DFT results

| Compound | Space group | System | Functional | Remark | Result |
|---|---|---|---|---|---|
| orthorhombic TiTa5NiPt | Pmm2 | - | DFT (LDA) | - | calculated E_gap 0.00 eV |
| (010) orthorhombic Ta5Rh surface | Cmmm | 20.3 Å film | r2SCAN+SOC | - | average DOS within approximately ±0.2 eV of the Fermi level 0.821 states/eV per atom |
| (100) tetragonal LaCuAuGe2 surface | I-4m2 | 8.5 Å film | TM | doubtful: it includes the strain energy of another functional's geometry | surface energy per unit area 1.48 J/m² |
| (110) tetragonal Hf2Pt2AlSb surface | I-42d | 6.6 Å film | HISS+SOC | doubtful: it includes the strain energy of another functional's geometry | surface energy per unit area 2.04 J/m² |